{"formula": "zincite (ZnO)", "case": "vanadium dopant on a Zn site, N↑ − N↓ equivalent to 1 μB at q = +2 and 2 μB at q = +1", "xc": "DD-r2SCAN", "remark": "such values missed their lab check", "E_em for electron capture at q = +2 (vertical, if radiative) [eV]": 0.55, "vertical photoionization energy for electron emission from charge state +1 [eV]": 2.93, "vertical transition energy for radiative hole capture, initial charge state +1 [eV]": 0.42, "vertical absorption energy for exciting a valence band electron to the defect at charge +2 [eV]": 2.80}
{"formula": "Ge(100)-(2×1) with two H atoms per dimer, one at each end", "case": "surface Ge atom (bonded to 3 Ge, and to Ta of the adsorbate; 0.3 Å above the adsorbate-free surface's top heavy atom) beside the adsorbed product of the step Ge-H* + Ta(NMe2)5 → Ge-Ta(NMe2)4* + HNMe2, adsorbate coverage of 0.78 per nm²", "xc": "PBEsol ΔSCF on r2SCAN+rVV10 geometries", "remark": "its lab check passed, but had no case like this; a 3p hole stands in for the 3d one; the product may have lower forms", "binding energy E_b of the germanium 3d5/2 level with respect to the vacuum level of the surface without adsorbates (calibrated to one measured line) [eV]": 33.31, "Ge 3d5/2 BE shift from the substrate signal [eV]": -0.39}
{"formula": "HfSiO4", "sg": "I41/amd", "case": "Y on Hf's site next to Y on Hf's site, in its lowest form at each charge", "xc": "HSE", "remark": "the pair may not be bound; the supercell may bias an open shell's anisotropy; not checked against measurements", "(-1/-2) charge transition level above the VBM at -1.5% hydrostatic volume change [eV]": 0.805, "(-1/-2) charge transition level above the VBM at +1.5% hydrostatic volume change [eV]": 0.793, "defect level E(-1/-2) − E_v, (001) biaxial strain of -2% [eV]": 0.793, "defect level E(-1/-2) − E_v, (001) biaxial strain of +2% [eV]": 0.819, "(-1/-2) charge transition level above the VBM at -1% strain under uniaxial stress along [100], most favorable defect orientation [eV]": 0.806, "(-1/-2) charge transition level above the VBM at +1% strain under uniaxial stress along [100], most favorable defect orientation [eV]": 0.822}
{"formula": "excess argon atom in a-TiN", "case": "results from individual cells averaged", "xc": "r2SCAN on a learned potential's geometries", "remark": "a learned potential made the glass; too high, as those sites weren't relaxed in DFT", "median site-energy offset above the most stable site, excluding it [eV]": 5.12}
{"formula": "β-Si₃N₄(0001) terminated with 6.0 NH₂ and 6.0 NH groups per nm²", "case": "reaction N-H* + B(OEt)3 → N-B(OEt)2* + EtOH (first ligand exchange), in-plane supercell area of 1.50 nm²", "xc": "HSE06-D3(BJ)//r2SCAN+rVV10 with a ωB97M-V cluster correction", "remark": "r2SCAN+rVV10 missed its lab check on barriers", "intrinsic activation energy (adsorbed state to transition state) [eV]": 1.39, "energy of the transition state with respect to the infinitely separated reactants [eV]": 0.63, "reverse energy barrier from the product state before desorption [eV]": 1.03, "overall E_a (max. rise from any state to a later state, incl. desorption) [eV]": 1.39}
{"formula": "SiH₂Cl₂(ads) → SiH₂Cl(ads) + Cl(ads) on Si-terminated NbSi₂(101̄2) at an Cl precoverage of 9.1 nm⁻²", "case": "in-plane cell area 1.53 nm²", "xc": "optB88-vdW//rev-vdW-DF2", "remark": "not checked against measurements; the surface itself rearranges; the layer rearranges into a lower form than its reference; an adsorbed state may be short-lived; it may split as it lands; the layer rearranges into a higher form than its reference, and a lower one may exist; the layer has a lower arrangement that the search missed; the search may have missed a lower arrangement of the layer; may include a further rebuilding of the surface", "reaction energy with each species adsorbed separately [eV]": 0.06}
{"formula": "RuH(PF₃)(a) → Ru(PF₃)(a) + H(a) on RuAl(110)-Al/Ru", "xc": "r2SCAN+rVV10//rev-vdW-DF2", "remark": "the same calculation in rev-vdW-DF2 missed its lab check; a ligand is bound by another atom than usual; the barrier may be far too high, as the path may not begin at the reactant's lowest pose; the slab's lower magnetic state isn't used", "intrinsic activation energy of the surface step, from the adsorbed reactant [eV]": 0.66}
{"formula": "aqueous cleavage of the Si-H bond of SiH-H on an edge of a ten-atom cage cut from silicon and capped with H, as on a (100) face (a cluster model of silicon) by acid hydrolysis with H3O⁺", "case": "direct reaction in 1 M etchant without forming an adduct, 3 extra explicit solvent waters", "xc": "ωB97M-V/SMD//B3LYP-D4", "remark": "this method missed its lab check; probably too high, as the hydronium must stay beside the bond", "electronic energy change on forming the reactant complex from the isolated reactants [kJ mol⁻¹]": -22.3, "electronic energy of the transition state relative to the separated reactants, Si-O forms, Si-H breaks and 2 H transfers [kJ mol⁻¹]": 79.0, "relative electronic energy of the product complex (separated reactants set to zero) [kJ mol⁻¹]": -49.2}
{"formula": "Si-C bond-breaking step in the aqueous etch of Si(OSiH₃)₂(OH)-CH₃ (cluster model of an organosilicate low-k dielectric) by water aided by ethylenediamine", "case": "associative pathway, 3 additional explicit waters, etchant concentration 1 mol/L", "xc": "ωB97M-V/SMD//B3LYP-D4", "remark": "this method missed its lab check", "gas-phase electronic component of the free-energy barrier at 25 °C [kJ mol⁻¹]": 78.1, "ΔΔG‡_solv (continuum model, 25 °C) [kJ mol⁻¹]": 9.1, "contribution of the zero-point energy change to the free energy of activation at 25 °C [kJ mol⁻¹]": 6.3, "thermal enthalpy component of the free energy barrier at 25 °C [kJ mol⁻¹]": -2.8, "−TΔS contribution to ΔG‡ at 25 °C [kJ mol⁻¹]": 62.3}
{"formula": "am-InGaZnO₄", "case": "Ga atom (bonded to 5 O; to 6 O without the defect; 2.34 Å from the defect) at an O vacancy holding one H (charge -1; as H on metal; the missing O was bonded to 2 In, 1 Ga and 1 Zn; nearest metals In at 1.8 Å, Zn at 1.9 Å, Ga at 2.3 Å, In at 2.6 Å and Zn at 3.0 Å)", "xc": "HSE06 on r2SCAN geometries", "remark": "such values missed their lab check; a learned potential made the glass; it may ionize in a larger cell; metals trap two of the electrons, and in HSE06 such forms are almost never as stable as charge +1", "⁷¹Ga quadrupole coupling constant (C_Q) [MHz]": 23.1}
{"formula": "Rh(acac)3* → Rh(acac)2* + acac* on B-precovered Rh(111) (23.5 B/nm²)", "case": "1.57 nm² cell, acac: acetylacetonate", "xc": "r2SCAN+rVV10//rev-vdW-DF2", "remark": "the same calculation in rev-vdW-DF2 missed its lab check on clean surfaces' barriers; the layer has a lower arrangement that the search missed; the surface itself rearranges; the energy of spin polarization is rev-vdW-DF2's; the search may have missed a lower arrangement of the layer; DFT didn't follow the whole path; the slab's lower magnetic state isn't used; it binds differently on the clean surface; the clean surface's value is doubtful", "difference in gas-referenced transition-state energy between the covered and clean surfaces (covered − clean) [eV]": 1.74}
{"formula": "third transition state (TS3) in the aqueous H₂O₂ oxidation of the Ga-As bond of the Ga(OH)₂(H₂O)-AsH₂ cluster model of GaAs", "case": "4 further explicit waters, etchant at 1 mol/L, multistep oxidation; at this point: Ga-O forms and Ga-As breaks", "xc": "ωB97M-V/SMD//B3LYP-D4", "Wiberg bond index of the forming Ga–O bond": 0.13}
{"formula": "indium gallium oxide (amorphous, 3 In per 1 Ga)", "case": "O atom (bonded to 2 In and 2 Ga; 3.67 Å from the defect) at interstitial H (charge -1; as H on metal; nearest metals In at 1.8 Å, In at 2.1 Å, In at 2.3 Å, In at 2.8 Å and In at 3.5 Å)", "xc": "LAK on r2SCAN geometries", "remark": "such values missed their lab check; a learned potential made the glass; usually not the lowest form at this charge", "C_Q(¹⁷O) [MHz]": 2.81}
{"formula": "the aqueous oxidation of the Ge-H bond of Ge(SiH3)3-H (a cluster model of SiGe) by H2O2 with HCl", "case": "3 further explicit waters, etchant at 1 mol/L, its parts already together, one-step oxidation", "xc": "r2SCAN-D4/SMD//B3LYP-D4", "remark": "this method missed its lab check; the change with temperature is unreliable; ωB97M-V's barriers for Ge and SiGe are far above those from measured etch rates", "log10 of the per-bond transition state theory rate in s⁻¹ at 80 °C with 1 M preformed etchant complex": 0.4}
{"formula": "rutile (TiO₂)", "case": "Pd_Ti center, charge +2, spin 1, about Cs symmetry, nucleus: Ti with 6 O at 1.81 to 2.14 Å, 2.14 Å from the atom with the most spin", "xc": "DD-PBE0 on HSE06 geometries", "remark": "hardly checked against measurements for such a metal; a lower, rearranged state exists", "A_iso(⁴⁷Ti) [MHz]": 2.53, "⁴⁷Ti anisotropic hyperfine coupling b (A∥ = a + 2b) [MHz]": -0.06}
{"formula": "Bi_5 cluster on monolayer WS₂", "case": "unreacted adsorbed state", "xc": "r2SCAN+rVV10", "remark": "this method missed its lab check", "energy of the heaped or upright form relative to the flat-lying form [eV]": -1.03}